strained cells' levels (r2SCAN, without spin-orbit coupling) run on CdZnGe2P4 (I-4) finished: deformation potential constant for holes = 1.6 eV
strained cells' levels (r2SCAN, without spin-orbit coupling) run on CdAlSbS (Pmn21), temperature: 300, bands: hse06, carriers: holes, doping: 19 finished: deformation potential constant for holes = 3.3 eV
strained cells' levels (r2SCAN, without spin-orbit coupling) run on Ca3N2 (R-3c) finished: deformation potential constant for holes = 3.2 eV
strained cells' levels (r2SCAN, without spin-orbit coupling) run on Mg2VN3 (Cmc2_1) finished: deformation potential constant for holes = 2.9 eV
strained cells' levels (r2SCAN, without spin-orbit coupling) run on HgBeS2 (I-42d) finished: deformation potential constant for holes = 1.2 eV
strained cells' levels (r2SCAN, without spin-orbit coupling) run on GeSiO3 (R-3) finished: deformation potential constant for holes = 4.3 eV
strained cells' levels (r2SCAN, without spin-orbit coupling) run on GaAlN2 (P3m1) finished: deformation potential constant for holes = 3.4 eV
strained cells' levels (r2SCAN, without spin-orbit coupling) run on Zn3Te2Se (Cc) finished: deformation potential constant for holes = 2.1 eV
strained cells' levels (r2SCAN, without spin-orbit coupling) run on CsPN2 (C2/c) finished: deformation potential constant for holes = 1.5 eV
strained cells' levels (r2SCAN, without spin-orbit coupling) run on HgCd4Se5 (R3m) finished: deformation potential constant for holes = 2.3 eV
strained cells' levels (r2SCAN, without spin-orbit coupling) run on Mg2BN2Br (C2/c) finished: deformation potential constant for holes = 2.0 eV
strained cells' levels (r2SCAN, without spin-orbit coupling) run on lead zirconate (PbZrO3) (R-3) finished: deformation potential constant for holes = 1.3 eV
strained cells' levels (r2SCAN, without spin-orbit coupling) run on PbSnS2 (P2_1/m), temperature: 600, bands: hse06, carriers: holes, doping: 19 finished: deformation potential constant for holes = 4.0 eV
strained cells' levels (r2SCAN, without spin-orbit coupling) run on Pb5Ti5O14 (P1) finished: deformation potential constant for holes = 1.1 eV
strained cells' levels (r2SCAN, without spin-orbit coupling) run on carbon (C) (Immm) finished: deformation potential constant for holes = 1.3 eV
strained cells' levels (r2SCAN, without spin-orbit coupling) run on chalcopyrite Ga2AsP finished: deformation potential constant for holes = 2.0 eV